Simulation summary

| Compound | Symmetry | System | Method | Remark | Result |
|---|---|---|---|---|---|
| N vacancy in the near-interface region of Si₃N₄ on polar-face GaN | - | 0.8 Å into the GaN from interface 2, the N face, (000-1), of GaN against Si3N4, at a site bonded to 3 Ga + 1 Si | HSE06 hybrid DFT | one site in one model | net magnetic moment (spin only) in charge state +1 0.00 Bohr magnetons; shortest interatomic distance across the vacant site, Si-Ga, for charge state q = +1 2.65 Å |
| substitutionally Mo-doped MgZnO₂ (Pmc21), Mo_Mg on 3.12% of the Mg sites, 6.6×10²⁰ cm⁻³ | - | ordered alloy, periodic array of neutral dopants, at the undoped r2SCAN lattice, site symmetry 1, no spin-orbit coupling | TASK on r²SCAN geometries | not checked against measurements; another form is close in energy, and other methods may prefer it; dopant states pin the Fermi level, so the carrier count is an estimate | mean energy of the lowest Mo d resonance in the minority spin channel of the conduction band relative to the VBM 6.03 eV; bottom of the lowest Mo d level in the minority-spin channel of the conduction band, relative to the valence band maximum 5.89 eV; top of the lowest minority-spin Mo d level in the conduction band above the valence band edge 6.20 eV; filling fraction of the lowest-lying minority-spin Mo d state in the conduction band 0.0 %; localisation on the Mo atom of the lowest minority-spin Mo d band in the conduction band 71 % |
| ordered AlSb₀.₅As₀.₅ | P4̄m2 | interstitial Mo atom (Moᵢ), an ordered alloy, with the pure elements as reservoirs | HSE06 hybrid DFT | a lower state may be missing; a hybrid suits this metal reservoir poorly; not checked against measurements | midgap formation energy 2.28 eV; most stable charge state with the Fermi level at midgap 1 e; formation energy (charge +2, Fermi level at VBM) 1.45 eV; formation energy (charge +1, Fermi level at VBM) 1.61 eV; formation energy (charge 0, Fermi level at VBM) 2.44 eV |
| H-MoSTe/MoSe₂ van der Waals bilayer (AbA CaC, upper layer ordered Te-Mo-S from the interface) | - | sites lettered from the bottom, anions in capitals, strained to a common lattice | DFT-LDA | not checked against measurements | energy measured from that of the AbA BcB registry -10.56 meV per unit cell; interlayer gap Δz between the interfacial atomic planes 3.222 Å; potential step (top vacuum minus bottom vacuum) -1204.4 mV; interlayer shear mode frequency in the rigid-layer approximation 20.4 cm^-1; rigid-layer breathing mode frequency 29.4 cm^-1 |